{"formula": "Hf4N8Nb3Ta", "sg": "Pm, no. 6", "case": "neutral tantalum-on-niobium antisite (Ta_Nb) (site 1 of 3), 32-atom cell", "xc": "r²SCAN+SOC", "near-Fermi-level density of states (DOS, window half-width ≈ 0.4 eV) [states/eV per atom]": 0.247}
{"formula": "L12 Pd3Ti", "sg": "Pm-3m, no. 221", "case": "manganese dopant on a titanium site (Mn_Ti), 1 in 8", "xc": "r²SCAN+rVV10", "near-Fermi-level density of states (DOS, window half-width ≈ 0.4 eV) [states/eV per atom]": 0.279, "DOS spin polarization near EF [%]": 1.52, "total spin magnetic moment of the cell [μB]": 4.678, "largest single-site spin moment (m_max) [μB]": 4.364}
{"formula": "IrN3Sr3", "sg": "P6_3/m, no. 176", "case": "carbon dopant on a nitrogen site (C_N), 1 in 12", "xc": "DFT-r2SCAN", "near-Fermi-level density of states (DOS, window half-width ≈ 0.4 eV) [states/eV per atom]": 0.551}
{"formula": "Ag8As", "sg": "I4/mmm, no. 139", "case": "platinum dopant on a silver site (Pt_Ag) (next to 11 Ag and 1 As), 1 in 24", "xc": "DFT-PBEsol", "near-Fermi-level density of states (DOS, window half-width ≈ 0.4 eV) [states/eV per atom]": 0.304}
{"formula": "Pt2Cu3Al4", "sg": "P2/m", "xc": "DFT-HSE06", "near-Fermi-level density of states (DOS, window half-width ≈ 0.4 eV) [states/eV per atom]": 0.287}
{"formula": "dinickel boride", "sg": "I4/mcm, no. 140", "case": "germanium dopant on a nickel site (Ge_Ni), 1 in 16", "xc": "DFT (LDA)", "near-Fermi-level density of states (DOS, window half-width ≈ 0.4 eV) [states/eV per atom]": 0.529}
{"formula": "InPdRhY", "sg": "F-43m, no. 216", "case": "neutral indium-on-rhodium antisite (In_Rh), 32-atom cell", "xc": "r²SCAN+SOC", "near-Fermi-level density of states (DOS, window half-width ≈ 0.4 eV) [states/eV per atom]": 0.531}
{"formula": "GeSr4Zn3", "sg": "Pmm2, no. 25", "xc": "DFT-r2SCAN", "near-Fermi-level density of states (DOS, window half-width ≈ 0.4 eV) [states/eV per atom]": 0.692}